First-principles data

Within r2SCAN+rVV10, C9H9NO3S [P-1] is found to have a gap slope with pressure of -122 meV/GPa, a calculated gap slope with log volume of 1.49 eV, a calculated least direct gap slope with log volume of 1.48 eV and a hydrostatic bulk modulus of 12.2 GPa.